FeCa15S16 [I4/mmm, No. 139] was studied in r2SCAN, where its ΔEf equals -2.31 eV/atom.
Within r2SCAN, the (110) surface of Mg26FeO27 [Fm-3m] is found to have a γ_surf of 1.09 J m-2.
Within r2SCAN, Ta3YO9 [P2_1/m, No. 11] is found to have an atomic volume of 12.4 A^3/atom.
Within r2SCAN, Mg2YSi2 [P4/mmm, No. 123] is found to have a total magnetic moment per atom of 0.00 μB/atom.
Within HSE06, Ca15CuS16 [I4/mmm] is found to have a total magnetic moment per atom of 0.00 μB/atom.
Li2RhPb [F-43m] was studied in r²SCAN+rVV10, where its ρ equals 8.44 g/cc, its E_compound − E_competing phases equals 2 meV/atom, its atomization energy per atom equals 3.36 eV/atom and its N(EF) equals 0.45 per eV per atom.
MgOs3B4 [Cmcm] was studied in r²SCAN+rVV10, where its total magnetic moment per atom equals 0.00 μB/atom.
A neutral O vacancy in BaTa2O6 [P-31m] was studied in r2SCAN, where its vacancy-induced change in total magnetic moment equals 0.00 μB.
RhLaGe2 [Cmcm, No. 63] was studied in r²SCAN+rVV10, where its total magnetic moment per atom equals 0.00 μB/atom.
a (041)-oriented In2RhBa surface [Cmcm, No. 63] was studied in r²SCAN+rVV10, where its workfunction equals 3.18 eV.
The (321) surface of TiSi31 [I-43m] was studied in r2SCAN (remark: perhaps lowered by a distortion), where its γ_surf equals 1.50 J m-2.
a (11-20)-oriented GaBaGeH surface [P3m1, No. 156] was studied in r²SCAN+rVV10, where its γ_surf equals 0.86 J m-2.
Within r2SCAN, a (201)-oriented SnAu2Sc2 surface [P4/mbm, No. 127] is found to have a workfunction of 3.69 eV.
Within r²SCAN+rVV10, the (0001) surface of SrGaSiH [P3m1] (remark: may be polar) is found to have a γ_surf of 0.82 J m-2.
Ga2Mg2La [P4/mmm, No. 123] was studied in r2SCAN, where its ΔEf equals -0.48 eV/atom.
Within r²SCAN+rVV10, a (11-22)-oriented AlB2-type niobium diboride surface is found to have a γ_surf of 2.34 J m-2.
Within r2SCAN, a (100)-oriented ZnMg26O27 surface [Fm-3m, No. 225] (another cut of the same face) is found to have a γ_surf of 1.08 J m-2.
Within r2SCAN, Au3Sc2 [I4/mmm, No. 139] is found to have a total magnetic moment per atom of 0.00 μB/atom.
GaYBr [P-3m1, No. 164] was studied in r²SCAN+rVV10, where its sliding barrier ΔE_slide equals 1.32 meV Å⁻² and its interlayer slip barrier (harder-to-shear interface if there are two) equals 1.32 meV Å⁻².
Within r²SCAN+rVV10, the (10-12) surface of AlB2-type ZrB2 [P6/mmm] is found to have a γ_surf of 3.82 J m-2.
Within HSE06, wurtzite aluminum nitride [P6_3mc, No. 186] is found to have a computed smallest direct band-gap energy Eg,dir of 5.62 eV. When it is measured, the band gap is 6.23 eV (300 K).
Within r²SCAN+rVV10, a (10-14)-oriented AgSr2O2Cl surface [R-3m, No. 166] is found to have an ionization potential of 4.26 eV.
Within r²SCAN+rVV10, a (0001)-oriented AgBa2O2Cl surface [R-3m, No. 166] is found to have a γ_surf of 0.60 J m-2.
Within r2SCAN, MnCa15S16 [Im-3m, No. 229] (remark: the magnetic order is undecided) is found to have a maximum on-site magnetic moment of 4.52 μB, a magnetisation μ0M of 0.08 T and a FM stabilisation energy against the most favourable competing order of 0.0 meV per magnetic atom.
Within r²SCAN, against HSE06's band edges, Fe on the Ga site in wurtzite gallium nitride [P6_3mc, No. 186] is found to have a donor ionization energy ΔED from the conduction band edge of 2.62 eV, an acceptor level position above Ev of 3.07 eV and a deepest defect level measured from the nearest band edge of 0.58 eV.
PtLu8Na7S16 [P1, No. 1] was studied in HSE06, where its ΔEf equals -1.90 eV/atom.
Within r2SCAN, a (001)-oriented AuSc2 surface [Pnma, No. 62] is found to have a γ_surf of 1.51 J m-2.
Within r²SCAN+rVV10, a (100)-oriented ZnCu2Zr surface [Fm-3m, No. 225] is found to have a γ_surf of 2.28 J m-2.
Within r²SCAN with independent particles and HSE06's gap, where absorption reaches 1 per μm, beta-lithium phosphate (gap: HSE06, wavelength: 589, thickness: 500) (remark: by direct transitions alone, 0.76 eV above the indirect gap) is found to have an E(α = 1 μm⁻¹) of 8.77 eV.
Within r2SCAN, Ga27GeAs26 [F-43m, No. 216] is found to have a ΔEf of -0.43 eV/atom.
Within r2SCAN, AlAuSc [P-62c, No. 190] is found to have a K0 of 113 GPa.
copper (Cu) [Fm-3m, No. 225] was studied in r2SCAN, where its total magnetic moment per atom equals 0.00 μB/atom.